rev-vdW-DF2 gives Si3H8 adsorbed on a silicon-terminated NbSi2(10-12) slab precovered with 5.2 iodine atoms per nm² (slab cell with a surface area of 1.53 nm²) (remark: this method missed its lab check on clean surfaces; an adsorbed state may be short-lived) an adsorption energy E_ads (negative = bound) of -0.56 eV.

ωB97M-V/SMD//B3LYP-D4 with 12 explicit outer waters gives the aqueous ligand substitution [Sn(C2H3O2)(OH)3(H2O)2] + C2H4O2 → [Sn(C2H3O2)2(OH)2(H2O)2] + H2O (ligand, in any protonation state: acetate) (remark: not checked against measurements, and ωB97M-V/SMD's mean absolute error on binding constants is 2.5 log units) a logarithm of the equilibrium constant (log_10 K) at 25 °C of 0.6 and a standard free energy of reaction (ΔG°_r, 25 °C) of -3.2 kJ mol⁻¹.

DD-r2SCAN gives N on Si's site next to Pt on Si's site in diamond cubic Si (Fd-3m) (net spin 0 μB at charge +1 and 1 μB at charge 0) (remark: one charge is never the lowest (negative U); such values missed their lab check) a lattice relaxation energy in charge state +1, starting from the relaxed structure of charge state 0 of 0.12 eV, a Huang–Rhys factor on the q = +1 potential energy surface, starting from the q = 0 structure of 5.4, an effective vibrational quantum ħΩ at charge +1 along the generalized coordinate Q between charge states +1 and 0 of 22 meV, a lattice relaxation energy in charge state 0, starting from the relaxed structure of charge state +1 of 0.12 eV, a Huang–Rhys factor on the q = 0 potential energy surface, starting from the q = +1 structure of 5.4 and an effective vibrational quantum ħΩ at charge 0 along the generalized coordinate Q between charge states +1 and 0 of 22 meV.

HISS gives substitutional C on an O site with added H near the amorphous Al2O3/amorphous InGaZnO4 interface (d_int = 6.3 Å (in a-InGaZnO4, from interface #2)) (remark: one site in one model; the defect moves or rebonds away from this site; an unsure charge correction; its depth differs with its charge; the passivant doesn't stay bonded at the defect; not checked against measurements) a DFT reaction energy of passivation against H2 molecules, EF at mid-gap in amorphous InGaZnO4 (negative values exothermic) of -1.36 eV.

DFT (r2SCAN) gives an O atom (bonded to 2 Ga and 1 Zn; 2.80 Å from the defect) at an O vacancy (charge +2; the missing O was bonded to 2 Ga and 1 Zn; nearest metals Ga at 2.0 Å, Ga at 2.1 Å, Zn at 2.5 Å, Ga at 3.3 Å and Ga at 3.4 Å) in amorphous Ga-Zn mixed oxide with a molar Ga-to-Zn ratio of 1:1 (remark: not checked against measurements; a learned potential made the glass; without the cell's charged background, about 0.2 eV higher per unit of positive charge; with the core hole its sign may differ) an initial-state oxygen 1s core-electron binding energy minus its mean value in the film without defects of 0.24 eV and an initial-state contribution to the O 1s binding energy shift, referenced to the same atom with no defect present of 0.46 eV.

DFT (r2SCAN) gives a pair made of a Ca substitutional on Hf and a S substitutional on O in baddeleyite-type hafnium oxide (ground-state configuration in each charge state) (remark: its two charges lie on unlike sites or axes; not checked against measurements) a transition level ε(2+/0) measured from the VBM of 1.14 eV, a shift per unit pressure of the (+2/0) defect level measured from the valence band edge, ET − EV of 7 meV/GPa and a rate of change with pressure of EC − ET for the (+2/0) level of -1 meV/GPa.

DFT (r2SCAN) gives interstitial Ga in amorphous Ru80P20 (inserted into the largest voids, then relaxed, average over sites) (remark: not checked against measurements; a learned potential made the glass) a heat of solution relative to bulk Ga of 0.10 eV and an E_sol(TS) of the lowest-barrier hop, ref. bulk Ga of 1.16 eV.

hybrid DFT (HSE06) predicts that a Ge substitutional on Mg in magnesium oxide (charge +1, spin 1/2, about Oh symmetry, nucleus: Mg with 6 O at 2.07 to 2.13 Å, 3.01 Å from the atom with the most spin, mean of 12 alike) (remark: this charge is never the stable one) has a ²⁵Mg quadrupolar coupling constant CQ of -1.22 MHz, an EFG asymmetry (Vxx − Vyy)/Vzz of 0.37 and a ∫(ρ↑ − ρ↓) dV over the atom's Voronoi cell of -0.001 electrons.

r2SCAN-D4//ωB97X-D3(BJ) gives the gas-phase ion-pair formation e⁻ + SbCl2(OiPr) → SbCl2⁻ + OiPr⁺ (rearranged) + e⁻ (remark: not checked against measurements; a ground state's spin is unsure) a thermodynamic energy threshold E_thr at 0 K of 6.98 eV.

one-shot HSE06 on r2SCAN+rVV10 orbitals and geometries gives a vacuum-separated HfO2 (001) slab containing 6 cation layers and constructed from the monoclinic structure (space group P21/c) (1 Y (on Hf) + 1 H (interstitial) per 53 Å² 2×1 cell, clean faces, dopants at the film centre) (remark: not checked against measurements) an E_sol relative to bixbyite Y2O3 and H2O (taken up) and monoclinic HfO2 (given off) of 0.458 eV per Y.

r2SCAN on HSE06 geometries gives a Mn substitutional on Hf in ordered Hf0.5Zr0.5O2 (Pc, #7) (polar orthorhombic phase, Hf and Zr in alternate (001) planes, charge -1, spin 2, about C1 symmetry, nucleus: Hf with 7 O at 2.04 to 2.28 Å, 3.69 Å from the atom with the most spin, mean of 2 alike) a ∫(ρ↑ − ρ↓) dV over the atom's Voronoi cell of 0.003 electrons.

B2GP-PLYP-D3(BJ)//ωB97X-D3(BJ) predicts that gaseous Fe(CO)3(py)⁺ (quartet, cation of: tricarbonyl(pyridine)iron) (remark: a ground state's spin is unsure) has an electronic energy of the doublet relative to the quartet of -0.19 eV.

DD-r2SCAN gives an Ir substitutional on Ga in gallium phosphide (M_tot = 1 μ_B at q = +1, M_tot = 0 μ_B at q = 0) (remark: the spin is unsure) a transition level ε(1+/0) measured from the VBM of 0.72 eV and a transition level ε(1+/0) measured down from the CBM of 1.64 eV.

DFT (LDA) predicts that a (001)-oriented rock-salt MgO/ZnO superlattice (2 and 2 cation planes alternating, σ = 0, space group P4/nmm, pseudocubic a ≤ b, monodomain, T = 0 K, strain held fixed) (remark: not checked against measurements; r2SCAN+rVV10 misses the rise in permittivity seen in real (Be,Mg)O films) has a secant permittivity along the layer normal between ±1 MV/cm of 14.0, an induced polarization P_ind (1 MV/cm, E ⊥ layers) of 1.15 μC cm⁻² and an energy storage density at 1 MV/cm perpendicular to the layers of 0.58 J/cm³.

HSE06 (relaxed in HSE06) gives an O vacancy capturing one H in amorphous In-Sn-O (In:Sn = 5:1) (site-averaged) (remark: a learned potential made the glass; not checked against measurements) a ΔE per H for filling the vacancy from H2(g), q = 0 (empty) → +1 (filled), EF = E_CBM (negative = favorable) of -0.88 eV.

r2SCAN+rVV10 gives one Br atom on a free-standing trigonal prismatic (1H) MoS2 monolayer with one top-plane S atom removed (remark: barely checked against measurements) an adsorption energy E_ads at the most favourable site (referenced to the free atom, positive means bound) of 2.70 eV, an adsorption energy referenced to ½ Br2, at the deepest site of -1.55 eV and a deepest-site energy with respect to the adsorbed atom on the undefected layer of -1.99 eV.